crystal; symmetry; system; functional; remark; result
TiCpCl3 adsorbed on Al-terminated Al3Ti(110); -; -; rev-vdW-DF2; this method missed its lab check; "adsorption energy (negative values indicate binding) -0.92 eV; ΔE_form (ref. Ti(s), CH4(g), HCl(g), H2(g)) 0.22 eV"
wurtzite GaN; P63mc; As on Ga's site, neutral, 1e20 defects/cm³; r²SCAN + T-matrix and Boltzmann transport; this method missed its lab check; "average inverse relaxation time for phonon-defect scattering at 1 THz (mass term only) 0.00026 ns⁻¹; average inverse relaxation time for phonon-defect scattering at 1.5 THz (mass term only) 0.0014 ns⁻¹; average inverse relaxation time for phonon-defect scattering at 2 THz (mass term only) 0.0046 ns⁻¹; average inverse relaxation time for phonon-defect scattering at 3 THz (mass term only) 0.031 ns⁻¹; average inverse relaxation time for phonon-defect scattering at 4 THz (mass term only) 0.19 ns⁻¹; average inverse relaxation time for phonon-defect scattering at 6 THz (mass term only) 0.73 ns⁻¹"
Ni(acac)2 adsorbed on Ni/Si-terminated NiSi(111); -; acac: acetylacetonate; optB88-vdW//rev-vdW-DF2; "the same calculation in rev-vdW-DF2 missed its lab check; an adsorbed state has a lower form, perhaps behind a barrier"; "adsorption energy (negative values indicate binding) -2.65 eV; ΔE_form (ref. Ni(s), CH4(g), H2O(g), H2(g)) 8.13 eV"
first transition state (TS1) for H2PO4⁻ attack on Al(OH)2(H2O)-NHAl(OH)2(H2O) (a cluster representing AlN) leading to Al–N bond rupture in water; -; "3 further explicit waters, etchant at 1 mol/L, a path on which the metal first binds the new group; at this point: Al-O forms"; ωB97M-V/SMD//B3LYP-D4; -; "Wiberg bond order (WBO) of the aluminum–nitrogen bond to the leaving group 0.47; IAO net charge q(Al) of the central atom 1.53 e; intrinsic atomic orbital (IAO) charge of the departing nitrogen -1.06 e; Wiberg bond order (WBO) of the forming aluminum–oxygen bond 0.10"
1L-MoS2 after S → 2 O exchange at 0.7 S sites per nm²; -; reaction S(surface) + 2 H2O(g) → 2 O(surface) + H2S(g) + H2(g), 1.40 nm² cell; r²SCAN+rVV10; not checked against measurements; mean reaction energy between zero coverage and this coverage 3.04 eV
amorphous gallium zinc oxide with an atomic Ga:Zn ratio of 1:1; -; "Ga atom (bonded to 4 O; 2.52 Å from the defect) at interstitial H (charge -1; as a hydroxyl; nearest metals Ga at 2.4 Å, Ga at 2.5 Å, Zn at 2.5 Å, Ga at 2.7 Å and Ga at 2.9 Å)"; r2SCAN; "such values missed their lab check; a learned potential made the glass; metals trap two of the electrons, and in HSE06 such forms are almost never as stable as charge +1; includes a lasting rearrangement of the glass; the sign means little, as η is near 1"; "C_Q(⁷¹Ga) -19.2 MHz; asymmetry parameter η of the electric field gradient tensor 1"
amorphous InGaZnO4; -; "Ga atom (bonded to 4 O; 3.77 Å from the defect) at interstitial H (charge -1; as H on metal; nearest metals Zn at 1.6 Å, In at 2.0 Å, Zn at 2.5 Å, Zn at 2.5 Å and Ga at 3.0 Å)"; r2SCAN; "not checked against measurements; a learned potential made the glass; usually not the lowest form at this charge; without the cell's charged background, about 0.2 eV higher per unit of positive charge; with the core hole its sign may differ"; "initial-state Ga 1s core-level shift (CLS) from the mean Ga binding energy in the defect-free film -0.01 eV; initial-state ΔBE(Ga 1s) vs. the same atom without the defect -0.10 eV"
non-crystalline In–Ga–Zn oxide with [In]:[Ga]:[Zn] = 4:1:1; -; "O atom (bonded to 2 In and 1 Ga; to 2 In, 1 Ga and 1 Zn without the defect; 2.84 Å from the defect) at an O vacancy holding one H (charge +1; as H on metal; the missing O was bonded to 1 In and 2 Ga; nearest metals Ga at 1.8 Å, In at 2.3 Å, Ga at 2.7 Å, In at 3.6 Å and In at 3.6 Å)"; LAK on r²SCAN geometries; "such values missed their lab check; a learned potential made the glass"; oxygen-17 quadrupolar coupling C_Q 4.00 MHz
an intermediate of the gas-phase oxidative addition Rh(C2H4)Cp + H2 → RhH2(C2H4)Cp; -; singlet, with both the old and the new bonds; ωB97M-V//ωB97X-D3(BJ); not checked against measurements; H − H(separated reactants) at 298 K -100.0 kJ/mol
clean (110) surface of molybdenum; -; "bis(cyclopentadienyl)dihydridomolybdenum adsorbed on a full inhibitor layer of aniline (bound by aniline → C6H6N* + ½ H2; 2.6 per nm²), less one molecule per cell,, 1.54 nm² cell, gas at 10 Pa"; transition-state theory on rev-vdW-DF2//r²SCAN+rVV10; "not checked against measurements; with estimated vibrations"; log10 θ_eq of the intact molecule at 250 °C, neglecting reactions 0.0
anatase-phase TiO2 with 1 Sc substituted for Ti and 1 H inserted interstitially in a cell of 8 formula units; -; lowest arrangement found, stress-free, space group Cm, the ideal anatase cell's axes a ≤ b; PBEsol; the same calculation in r2SCAN+rVV10 missed its lab check; "soft-mode frequency ω_s in the a direction 123 cm^-1; soft-mode frequency (E ∥ b) 64 cm^-1; frequency of the c-polarised soft phonon 339 cm^-1; fractional soft-mode contribution to ε_ion along a 0.11; relative contribution of the soft mode to the lattice dielectric constant along b 0.14; proportion of the ionic dielectric response along c arising from the soft phonon 0.54"
(Zn, Ge)-codoped w-GaN with Zn on 8.33% and Ge on 8.33% of cation sites; -; stress-free, one quasi-random Ga40Zn4Ge4N48 cell; HSE06; not checked against measurements; thickness-mode electromechanical coupling coefficient kt² 1.4 %
aqueous cleavage of the Si-N bond of Si(NH2)2-NH in the ring Si(NH2)2NH(SiH2NH) (a cluster model of silicon nitride) by water; -; 3 further explicit waters, in pure water, associative path; ωB97M-V/C-PCM//B3LYP-D4; "this method missed its lab check; the change with temperature is unreliable; ωB97M-V's Si-N barriers are far below those from measured etch rates"; "common logarithm of the transition-state theory (TST) rate per bond per second in pure water at 80 °C 0.0; common logarithm of the transition-state theory (TST) rate per bond per second in pure water at 160 °C 0.9"
the gas-phase dissociative electron attachment e⁻ + 4-CF3C6H4NH2 → C7H6F2N⁻ (SMILES Nc1ccc([C](F)F)cc1) + F; -; parent molecule: 4-(trifluoromethyl)aniline; B2GP-PLYP-D3(BJ)//ωB97X-D3(BJ); not checked against measurements; thermochemical threshold E_th(0 K) 4.26 eV
single Ni atom on freestanding 1T-PtSe2 monolayer with two Se vacancies at nearest sites on opposite faces; -; where it lands; r²SCAN+rVV10; this method missed its lab check; magnitude of z relative to the sheet midplane 1.23 Å
Ir on Pd's site in amorphous Pd80Si20; -; mean over sites; RPBE on r²SCAN geometries; "the same calculation in r2SCAN missed its lab check; a learned potential made the glass; other atoms move most in some hops; some hops don't start from their lowest state; some hops differ from the host atom's; sites were chosen for an easy hop of the host's atom"; vacancy-hop activation energy relative to Pd self-diffusion (migration barrier difference minus binding energy) 0.08 eV